F_i at the PtSi(001)/Si(001) interface, 0.84×10¹⁴/cm² by DFT-r2SCAN (remark: another sort of site lies lower; an idealized interface; this method failed its lab check) => interstitial energy in the silicon interior with respect to the main interface site 2.02 eV, energy difference, interfacial interstitial minus principal interface site 0.00 eV, E_rel of an interstitial in the PtSi interior vs. the main interface site 2.81 eV, energy change on moving the impurity from the main interface site to the Pt site in the bulk of PtSi 1.65 eV
SiO2/Si(111) abrupt interface with Ga substituted for Si, 1.95×10¹⁴/cm² by DFT-HSE06 (remark: a nearly equal site gives another shift; energies inside the insulator are largely the cost of charging the slab; an idealized interface; this method failed its lab check) => energy difference ΔE for Si-site substitution in bulk-like Si, measured from the main interface site 0.23 eV, energy at the substitutional site in the third Si atomic layer relative to the main interface site 0.00 eV, site energy when replacing a host atom in the second silicon atomic layer, with the main interface site taken as zero 0.07 eV
PtSi(110)/Si(111) interface with interstitial O, 1.3×10¹⁴/cm² by DFT-HSE06 (remark: another sort of site lies lower; a lone dopant may differ; an idealized interface; the same calculation in r2SCAN failed its lab check) => interstitial energy in the silicon interior with respect to the main interface site 1.02 eV, energy difference, interfacial interstitial minus principal interface site 0.00 eV, E_rel of an interstitial in the PtSi interior vs. the main interface site 3.18 eV
SiO2/Si(001) abrupt interface with Ti substituted for Si, 1.69×10¹⁴/cm² by DFT-HSE06 (remark: another sort of site lies lower; energies inside the oxide are probably several eV too high; an idealized interface; this method failed its lab check) => energy difference ΔE for Si-site substitution in bulk-like Si, measured from the main interface site 3.00 eV, ΔE(X_Si, interface) vs. main interface site 0.00 eV, energy change on moving the impurity from the main interface site to the Si site in the bulk of SiO2 0.28 eV
substitutional As on the Si site at the Ti3SiC2(0001)/4H-SiC(0001) interface, 3.05×10¹⁴/cm² by DFT-r2SCAN (remark: a lone dopant may differ; an idealized interface; this method failed its lab check on Si and Ge) => energy cost of moving the impurity from the main interface site to an Si site deep inside the 4H polytype of SiC 1.93 eV, substitutional site energy at Si in the fifth 4H-SiC atomic layer from the interface, measured from the main interface site 1.68 eV, E_rel (X_Si, layer 3 of 4H-SiC) vs. main interface site 1.34 eV, relative energy of the substitutional impurity on the Si site in the 1st atomic layer of 4H-SiC (main interface site = 0) 0.00 eV, energy change on moving the impurity from the main interface site to the Si site in the bulk of Ti3SiC2 -2.10 eV
Zn in place of Al or Ga at the interface of Al0.25Ga0.75As on GaAs(001), 1.56×10¹⁴ per cm² by DFT-r2SCAN => energy change on moving the impurity from the main interface site to the Ga site in the bulk of GaAs -0.02 eV, E(Ga site, 7th GaAs atomic layer) − E(main interface site) -0.02 eV, E_rel (replacing Ga, GaAs atomic layer 3, ref. main interface site) 0.00 eV, total energy with the impurity replacing Ga in the first atomic layer of GaAs minus that with it at the main interface site 0.02 eV, energy change on moving the impurity from the main interface site to the Ga site in the second atomic layer of Al0.25Ga0.75As 0.03 eV, energy change on moving the impurity from the main interface site to the Al site in the second atomic layer of Al0.25Ga0.75As 0.02 eV
P in place of Si at the interface of TiSi(111) on Si(001), 1.12×10¹⁴ per cm² by DFT-HSE06 (remark: an idealized interface; the same calculation in r2SCAN failed its lab check) => energy difference ΔE for Si-site substitution in bulk-like Si, measured from the main interface site 1.27 eV, energy at the substitutional site in the third Si atomic layer relative to the main interface site 0.49 eV, energy change on moving the impurity from the main interface site to the Si site in the second atomic layer of TiSi 0.00 eV, energy change on moving the impurity from the main interface site to the Si site in the bulk of TiSi 0.36 eV
Al(001)/Ge(001) interface with As on the Ge site, 1.55×10¹⁴/cm² by DFT-HSE06 (remark: an idealized interface; the same calculation in r2SCAN failed its lab check) => energy difference ΔE for Ge-site substitution in bulk-like Ge, measured from the main interface site 0.91 eV, energy at the substitutional site in the third Ge atomic layer relative to the main interface site 0.37 eV, relative energy when substituting for Ge in the first Ge atomic layer (main interface site = 0) 0.00 eV
substitutional Cd on the Al or Ga site at the AlN/GaN(0001) heterointerface, 2.85×10¹⁴/cm² by DFT-HSE06 => energy change on moving the impurity from the main interface site to the Ga site in the bulk of GaN 0.03 eV, total energy with the impurity replacing Ga in the first atomic layer of GaN minus that with it at the main interface site 0.01 eV, energy change on moving the impurity from the main interface site to the Al site in the second atomic layer of AlN 0.00 eV, energy change on moving the impurity from the main interface site to the Al site in the bulk of AlN 0.11 eV
tungsten substitution for titanium at the TiN(001)/In0.5Ga0.5As(001) interface, 1.44×10¹⁴/cm² by DFT-r2SCAN (remark: the contact is strongly strained; an idealized interface; this method failed its lab check on Si and Ge) => total energy with the impurity replacing Ti in the first atomic layer of TiN minus that with it at the main interface site 0.00 eV, energy change on moving the impurity from the main interface site to the Ti site in the second atomic layer of TiN 0.34 eV, energy change on moving the impurity from the main interface site to the Ti site in the bulk of TiN 0.48 eV
C_Si substitutional defect at the Si(111)/C49-TiSi2(131) interface, 1.3×10¹⁴/cm² by DFT-HSE06 (remark: another sort of site lies lower; an idealized interface; the same calculation in r2SCAN failed its lab check) => energy difference ΔE for Si-site substitution in bulk-like Si, measured from the main interface site 0.61 eV, energy at the substitutional site in the third Si atomic layer relative to the main interface site 0.28 eV, site energy when replacing a host atom in the second silicon atomic layer, with the main interface site taken as zero 0.00 eV, relative energy when substituting for Si in the first Si atomic layer (main interface site = 0) 0.20 eV, energy difference, interfacial interstitial minus principal interface site -0.23 eV, substitutional impurity energy on the Si site in bulk C49-TiSi2, relative to the main interface site 1.31 eV
Al substituting for Si at the Ti(0001)/4H-SiC(0001) interface, 3.05×10¹⁴/cm² by DFT-r2SCAN (remark: a lone dopant may differ; an idealized interface; this method failed its lab check on Si and Ge) => energy cost of moving the impurity from the main interface site to an Si site deep inside the 4H polytype of SiC 0.96 eV, substitutional site energy at Si in the fifth 4H-SiC atomic layer from the interface, measured from the main interface site 0.56 eV, E_rel (X_Si, layer 3 of 4H-SiC) vs. main interface site 0.00 eV, relative energy of the substitutional impurity on the Si site in the 1st atomic layer of 4H-SiC (main interface site = 0) 0.21 eV